DFT results

| Compound | Space group | Case | Functional | Remark | Result |
|---|---|---|---|---|---|
| wurtzite BeO | - | C_Be | DD-RSH-CAM | - | maximum stable charge state 2 e; lowest thermodynamically stable charge state -4 e |
| Si0.5Ge0.5(001)-(2×1) at the Si in-plane lattice parameter (ε = −2.0%), otherwise clean | - | reaction H* + H* → H2(g) (recombinative desorption) at neighbouring atoms of two dimers in one row (Si-H and Ge-H), surface cell area 2.36 nm² | HSE06-D3(BJ)//r²SCAN+rVV10 | not checked against measurements; includes a rearrangement after desorption; its electronic state is in doubt; one random arrangement of the alloy | desorption energy of the gas-phase product -0.24 eV |
| gaseous SiBr2 | - | name: dibromosilylene | ωB97M-V//ωB97X-D3(BJ) | - | ΔE for cation relaxation from the neutral equilibrium structure -0.42 eV; anion relaxation energy (E_relaxed − E_neutral geometry) -0.26 eV |
| Mo((CH3)3CN)2(C2H5)Cl adsorbed on Mo(110) | - | - | r²SCAN+rVV10//rev-vdW-DF2 | the same calculation in rev-vdW-DF2 missed its lab check; a bond is so stretched that an adsorbate may be little more than its pieces; some starts fell apart, so it may be short-lived | reaction energy of formation from solid molybdenum and the gases CH4, NH3, HCl and H2 3.14 eV |
| clean Ir(111) | - | ordered monolayer of the carboxylic acid C19H38O2 (R-COOH → RCOO* + ½ H2, R = octadecyl), surface density 4.49 molecules per nm², 2 in each cell | optB88-vdW on rev-vdW-DF2 geometries | this kind of calculation missed its lab check; such changes were mostly too negative; noisy by about 0.05 eV | work function change upon coating -1.97 eV |
| elementary step SiH3CH3* → SiH2CH3* + H* at the Ni/Si-terminated (111) surface of NiSi | - | - | rev-vdW-DF2 | this method missed its lab check | activation barrier relative to the adsorbed reactant 0.18 eV; saddle-point energy with respect to the gaseous reactant -0.20 eV |
| splitting of surface-bound HF into adsorbed fluorine and hydrogen atoms on Si-terminated CoSi2(111) | - | - | harmonic transition-state theory on r²SCAN+rVV10//rev-vdW-DF2 | the same calculation in rev-vdW-DF2 missed its lab check on barriers | lg(k_fwd/s⁻¹) at 200 °C 10.0; lg(k_fwd/s⁻¹) at 300 °C 10.3; lg(k_fwd/s⁻¹) at 400 °C 10.5; log₁₀(k_−1/s⁻¹), reverse step, per site with θ = 1 for each reacting adsorbate, T = 300 °C -1.7; reactive sticking coefficient at 300 °C (log10) -1.7 |
| α-Ga2O3 | R-3c | S on O's site | r2SCAN meta-GGA | - | no. of unpaired electrons for defect charge +6 0.0; no. of unpaired electrons for defect charge +5 1; no. of unpaired electrons for defect charge +4 0.0; no. of unpaired electrons for defect charge 0 0.0 |
| HF on clean GaAs(110) | - | not dissociated, surface concentration 0.74E14 cm-2 | rev-vdW-DF2//r²SCAN+rVV10 | the same calculation in r2SCAN+rVV10 missed its lab check | adsorption energy (negative if bound) -0.46 eV |
| ZrSiO4 | I41/amd | Al on Si's site | r²SCAN with HSE06 band edges + a polaron self-interaction correction | this method missed its lab check on levels | ZPL energy for electron capture by the 0 charge state 5.42 eV; lattice relaxation energy for electron capture by the 0 charge state 1.14 eV; mean phonon energy of the q → q − 1 electron-capture transition with q = 0 63 meV; lower limit on the Huang–Rhys factor for electron capture by a center of charge 0 18.1; classical electron capture barrier for charge state 0 4.04 eV; emission bandwidth at 300 K for electron capture by a center of charge 0 0.69 eV |
| free-standing (001) slab of polar orthorhombic (Pca21) HfO2 with 8 cation layers | - | polar c axis, OH⁻ groups added to the positive face and H⁺ ions to the negative face, 1 of each per 26 Å² surface cell | r²SCAN+rVV10 | not checked against measurements | vertical distance from cation layer 1 to cation layer 2, counted from the surface with positive bound charge 2.418 Å; vertical distance from cation layer 2 to cation layer 3, counted from the surface with positive bound charge 2.502 Å; vertical distance from cation layer 3 to cation layer 4, counted from the surface with positive bound charge 2.505 Å; vertical distance from cation layer 4 to cation layer 5, counted from the surface with positive bound charge 2.513 Å; vertical distance from cation layer 5 to cation layer 6, counted from the surface with positive bound charge 2.512 Å; vertical distance from cation layer 6 to cation layer 7, counted from the surface with positive bound charge 2.529 Å |
| a-InGaO (In:Ga = 1:5) | - | O atom (bonded to 3 Ga at 1.89 to 1.91 Å) (the higher in coupling of 2 such), non-defective cell, melt-quench realization 1 | r²SCAN with semicore states | such values missed their lab check; a learned potential made the glass | electric quadrupole coupling constant C_Q of the O-17 nucleus 6.00 MHz |